First-principles data

We ran SevenNet-0 (machine-learned potential) on a neutral V$_{\mathrm{S}}$ center (site 5 of 5) in a sheet of Mo$_2$WS$_5$Te (27-atom cell, from the pure elements) and found that its formation energy E$_f$ is 2.56 eV.

We ran MVS on orthorhombic MoScB$_2$ in Amm2, orthorhombic and found that its electronic DOS in a window of about ±0.2 eV centered on the Fermi energy is 0.339 states/eV per atom and its avg. Fermi velocity v$_F$ is 4.801 10⁵ m/s.

We ran HSE06 on Au substituting for Ag in AgSnBi in F-43m (12.5% Au) and found that its electronic DOS in a window of about ±0.4 eV centered on the Fermi energy is 0.313 states/eV per atom.

We ran PBEsol on an Ag$_{\mathrm{Cd}}$ center in orthorhombic ordered Cd$_{0.5}$Zn$_{0.5}$O in Pna2$_1$, orthorhombic (1 in 8) and found that its total magnetization of the cell is 1 μB and its largest local spin magnetic moment μ$_{spin}$ is 0.274 μB.

When monoclinic BiAg$_2$Ca$_4$SbS$_8$ in C2/m, monoclinic is calculated with HSE06, the theoretical band gap is 1.89 eV.

We ran PET-OMat-S (machine-learned potential) on a neutral V$_{\mathrm{Sb}}$ center (next to 4 Al) in tetragonal ordered In$_{0.5}$Al$_{0.5}$Sb in P$\bar{4}$m2, tetragonal (32-atom cell, from the pure elements) and found that its formation energy E$_f$ is 3.26 eV.

We ran r2SCAN on hexagonal ordered Hf$_2$Se$_{0.5}$S$_{0.5}$ in P$\bar{6}$m2, hexagonal and found that its cell length a is 3.409 Å and its unit cell dimension c is 11.99 Å.

We ran PET-MAD-S 1.6 (machine-learned potential) on orthorhombic Ga$_3$IrScY$_2$Ge$_2$ in Amm2, orthorhombic and found that its K$_0$ is 90 GPa.